{"formula": "SrGe2O5", "sg": "C2/c", "case": "In substituting for Ge (6-fold site), 1 in 8", "xc": "r2SCAN", "lattice constant a [Å]": 6.760, "lattice parameter b [Å]": 9.090, "lattice constant c [Å]": 7.095, "⟨d⟩ from the doped site to its 6 NNs [Å]": 2.134, "atomic volume change ΔΩ/Ω_0 [%]": 3.734}
{"formula": "Pu", "sg": "Fddd, orthorhombic", "case": "(110) surface plane, 10.3 Å film", "xc": "PBEsol", "computed electronic band gap [eV]": 0.00, "measured": "bulk Pu (γ, orthorhombic, Fddd): band gap = 0 eV (metallic, no gap)"}
{"formula": "Au-Cu-In compound AuCuIn4", "sg": "P4/mmm, tetragonal", "xc": "r2SCAN", "ΔH_f [eV/atom]": -0.19}
{"formula": "SnGeSi5C", "sg": "I-4, tetragonal", "xc": "PBEsol", "arithmetic mean of the Voigt and Reuss shear moduli [GPa]": 65.12, "modulus of elasticity (Hill average) [GPa]": 160.6, "second-order elastic constant C11 [GPa]": 166.2, "second-order elastic constant C12 [GPa]": 67.08, "second-order elastic constant C13 [GPa]": 71.09, "second-order elastic constant C33 [GPa]": 153.1}
{"formula": "Tl2HSBr", "sg": "P21/m, monoclinic", "xc": "PBEsol", "conduction-band effective mass [m₀]": 0.28}
{"formula": "Ga2GeTe", "sg": "I-42d, tetragonal", "xc": "HISS", "computed electronic band gap [eV]": 1.28}
{"formula": "YCuSi3 (yttrium copper silicide)", "sg": "P2/m, monoclinic", "case": "(110) surface plane, 8.4 Å film", "xc": "HSEsol", "density of states N(E) averaged over approximately E_F ± 0.2 eV [states/eV per atom]": 0.162}
{"formula": "Zr2HfS3Se3", "sg": "R3, rhombohedral", "case": "two-dimensional crystal, 2 layers", "xc": "r2SCAN+D3(BJ)", "remark": "doubtful", "VBM depth below vacuum [eV]": 6.21}
{"formula": "Ir-Cu-Zn compound Ir2CuZn3", "sg": "P2/m, monoclinic", "xc": "PBEsol", "remark": "doubtful: it relaxed to a cell whose proportions differ from the given one's by over 8%", "cell volume per atom [A^3/atom]": 13.1}
{"formula": "Hf-Ag-Zn compound HfAgZn14", "sg": "Amm2, orthorhombic", "xc": "optB88-vdW", "density of states N(E) averaged over approximately E_F ± 0.4 eV [states/eV per atom]": 0.295}
{"formula": "Zn3Sb2 (zinc antimonide)", "sg": "P-1, triclinic", "case": "Te on the Sb site (Te_{Sb}) (site 2 of 2), 1 in 12", "xc": "PBEsol", "density of states N(E) averaged over approximately E_F ± 0.4 eV [states/eV per atom]": 0.166}
{"formula": "monoclinic In2Ge2O7", "case": "Sr on the In site (Sr_{In}), 1 in 6", "xc": "PBEsol", "computed largest E_g near the Fermi energy [eV]": 2.080, "computed HOMO-LUMO energy gap ΔE_HL [eV]": 0.000, "measured": "undoped In2Ge2O7 (C2/m): band gap = 4.43 eV"}